* MgCdSnS3 in P3m1: PBEsol c13 55.42 GPa, c33 114.6 GPa, c44 37.77 GPa, Poisson's ratio (Voigt–Reuss–Hill average) 0.304, longitudinal sound velocity vl (polycrystalline) 4.990 km/s, transverse sound velocity vt of the polycrystalline aggregate 2.647 km/s
* Rb2K2CdP2 in R-3m: PBEsol c13 6.81 GPa, c33 39.66 GPa, c44 5.55 GPa, Poisson's ratio (Voigt–Reuss–Hill average) 0.291, longitudinal sound velocity vl (polycrystalline) 3.143 km/s, transverse sound velocity vt of the polycrystalline aggregate 1.707 km/s
* Al2GeSe in I-42d: PBEsol c13 45.32 GPa, c33 91.63 GPa, c44 39.44 GPa, Poisson's ratio (Voigt–Reuss–Hill average) 0.281, longitudinal sound velocity vl (polycrystalline) 5.296 km/s, transverse sound velocity vt of the polycrystalline aggregate 2.921 km/s
* NaIrS2 in R-3m: PBEsol c13 43.44 GPa, c33 74.45 GPa, c44 26.49 GPa, Poisson's ratio (Voigt–Reuss–Hill average) 0.281, longitudinal sound velocity vl (polycrystalline) 4.367 km/s, transverse sound velocity vt of the polycrystalline aggregate 2.409 km/s
* ordered Mg0.25Cd0.5Hg0.25Se in I-42m: PBEsol c13 44.88 GPa, c33 62.55 GPa, c44 21.86 GPa, Poisson's ratio (Voigt–Reuss–Hill average) 0.365, longitudinal sound velocity vl (polycrystalline) 3.504 km/s, transverse sound velocity vt of the polycrystalline aggregate 1.614 km/s
* W3S5Se in P3m1: GFN1-xTB (tight binding) (remark: doubtful: it relaxed to a cell whose proportions differ from the given one's by over 8%) c13 15.07 GPa, c33 76.68 GPa, c44 15.81 GPa, Poisson's ratio (Voigt–Reuss–Hill average) 0.233
* MoPt3 in P4/mmm: PBEsol c13 219.2 GPa, c33 436.4 GPa, c44 119.2 GPa, Poisson's ratio (Voigt–Reuss–Hill average) 0.318, longitudinal sound velocity vl (polycrystalline) 4.898 km/s, transverse sound velocity vt of the polycrystalline aggregate 2.530 km/s
* RbBrCl2 in R-3m: LDA c13 7.81 GPa, c33 52.70 GPa, c44 7.88 GPa, Poisson's ratio (Voigt–Reuss–Hill average) 0.305, longitudinal sound velocity vl (polycrystalline) 2.985 km/s, transverse sound velocity vt of the polycrystalline aggregate 1.581 km/s